α-Si3N4 / RPBE (remark: doubtful: it includes the strain energy of another functional's geometry) / enthalpy of formation -1.0 eV per atom [experimental value: formation enthalpy = -850.9 kJ/mol (α)]
AlB2 [P6/mmm] / PBE / enthalpy of formation 0.0 eV per atom [experimental value: formation enthalpy = -0.231 eV/atom (298 K)]
NaCl-type ZrAs / PBE / enthalpy of formation -1.1 eV per atom
AlN [F-43m] / PBE+D3(BJ) (remark: doubtful: it includes the strain energy of another functional's geometry) / enthalpy of formation -1.5 eV per atom [experimental value: AlN (P63mc): formation enthalpy = -318 kJ/mol (298.15 K)]
Na2TaNbO6 [R-3] / PBEsol / enthalpy of formation -2.6 eV per atom
K2Fe6O7 [Pnnm] / PBE+U / enthalpy of formation -1.5 eV per atom
PbCuO2 [P4/mmm] / AM05 / enthalpy of formation -0.8 eV per atom
rutile-type ZrO2 [P42/mnm] / PBE / enthalpy of formation -3.4 eV per atom [experimental value: ZrO2 (monoclinic, P21/c): formation enthalpy = -258.5 kcal/mol (298 K)]
Zn2InAlO5 [P63/mmc] / LDA (remark: doubtful: it includes the strain energy of another functional's geometry) / enthalpy of formation -2.2 eV per atom
HfSiO4 [P21] / PBEsol / enthalpy of formation -3.1 eV per atom [experimental value: HfSiO4 (hafnon (zircon structure), I41/amd): formation enthalpy = -2050.6 kJ/mol (298 K, drop solution calorimetry)]
CuInTe2 [C2/m] / PBE / enthalpy of formation -0.1 eV per atom [experimental value: CuInTe2 (I-42d): formation enthalpy = -107.1 kJ/mol]
Hf2TiMoO8 [P2] / PBEsol / enthalpy of formation -3.0 eV per atom
CoPt3GeSi3 [Pm] / SevenNet-0 (machine-learned potential) / enthalpy of formation -0.6 eV per atom
InAlO3 [I4/mcm] / PBE / enthalpy of formation -2.1 eV per atom
CrPdOSe [Cm] / LDA / enthalpy of formation -0.8 eV per atom
ordered ZnS0.5Se0.5 [F-43m] / optB88-vdW / enthalpy of formation -0.9 eV per atom
Ag3Cu3Sn2 [P-6m2] / LDA (remark: doubtful: it includes the strain energy of another functional's geometry) / enthalpy of formation 0.1 eV per atom
ordered Ge0.5Sn0.5VC [P3m1] / MACE-MPA-0 (machine-learned potential) / enthalpy of formation 0.3 eV per atom
ordered Zr0.5Ti0.5Te2 [P-3m1] / PBE (remark: doubtful: it includes the strain energy of another functional's geometry) / enthalpy of formation -0.8 eV per atom
In2PBr [R3m] / r2SCAN (remark: doubtful: it includes the strain energy of another functional's geometry) / enthalpy of formation -0.4 eV per atom
NiCo2Si6 [P-3m1] / r2SCAN (remark: doubtful: it includes the strain energy of another functional's geometry) / enthalpy of formation -0.4 eV per atom
Ca2LaNbO6 [Fm-3m] / PBEsol / enthalpy of formation -2.8 eV per atom
Hf3VN4 [Imm2] / LDA / enthalpy of formation -1.9 eV per atom
ordered Ta0.25Nb0.75Si0.75Ge0.25 [Pm] / vdW-DF-cx (remark: doubtful: the cells may differ in a second way, such as a distortion that only some of them made, so their differences needn't come from the stated change) / enthalpy of formation -0.3 eV per atom